monoclinic NaOH (P21/m), N dopant on an O site (N_O), 1 in 8
functional: DFT (PBE)
net spin moment of the cell: 1 μB
largest spin moment on one atom: 0.790 μB

tetragonal hafnium titanium oxide HfTi3O8 (I-42m)
functional: PBE+U
remark: doubtful: the cell and its end members may not have kept one structure
energy of mixing from HfO2 and TiO2 in the P42/nmc structure: -10.84 meV/atom

tetragonal strontium hafnium titanium oxide Sr2HfTiO6 (I4/m)
functional: WC
remark: doubtful
mean electron mass: 0.78 electron masses

Ga4AlP5 (Imm2)
functional: revPBE
remark: doubtful
mean electron mass: 0.35 electron masses